Computed values

BaNi2GeSn in I4mm, +2% uniaxial strain along [110]
functional: GGA-PBE
cell parameter a: 4.416 Å
lattice parameter c: 11.45 Å
calculated density: 6.638 g/cm³
average nearest-neighbor distance: 2.627 Å
minimum distance from Ba to its nearest neighbors: 3.470 Å
maximum first-shell bond length around barium: 4.416 Å

CrWP2Cl2 in P-6m2, at 1 GPa
functional: rev-vdW-DF2
cell parameter a: 2.953 Å
lattice parameter c: 12.72 Å
calculated density: 6.374 g/cm³
average nearest-neighbor distance: 2.438 Å
minimum distance from Cl to its nearest neighbors: 2.523 Å
maximum first-shell bond length around chlorine: 2.523 Å

NiPd2PtSi4 in Pm, at 4.5 GPa
functional: GGA-PBEsol
cell parameter a: 5.414 Å
unit cell dimension b: 3.443 Å
lattice parameter c: 5.860 Å
calculated density: 8.801 g/cm³
average nearest-neighbor distance: 2.359 Å
minimum distance from Pd to its nearest neighbors: 2.389 Å

Zn2SSe in P3m1, -2.25% uniaxial strain along [0001]
functional: GGA-PBEsol
cell parameter a: 3.904 Å
lattice parameter c: 6.236 Å
calculated density: 4.878 g/cm³
average nearest-neighbor distance: 2.340 Å
minimum distance from Se to its nearest neighbors: 2.406 Å
maximum first-shell bond length around selenium: 2.425 Å